Task: estimate the BEEF-vdW on rescaled rev-vdW-DF2 geometries result for the In_Pd defect 1.9 Å below the Pd(100) surface (remark: the same calculation in rev-vdW-DF2 missed its lab check on pure metals).
Answer: substitution energy of In for Pd (In referenced to gas-phase InH3 minus 3/2 H2, Pd to solid Pd) -4.07 eV and energy of segregation from the corresponding site 3.9 Å deep to this site (negative if favorable) -0.09 eV

Task: estimate the r2SCAN+rVV10 result for the reaction BH3 → BH2* + H* (dissociative adsorption) on bare W(110) surface (surface supercell of 1.13 nm²) (remark: this method missed its lab check on barriers).
Answer: transition-state energy relative to the adsorbed state 0.33 eV, apparent activation energy (TS relative to the separated reactants) -3.11 eV and reverse activation barrier E_a(rev) 0.42 eV